optB88-vdW predicts that NaLaPb<sub>2</sub>O<sub>6</sub> in P4/mmm, #123 (remark: doubtful: it includes the strain energy of another functional's geometry) has an E<sub>form</sub> of -1.7 eV atom⁻¹.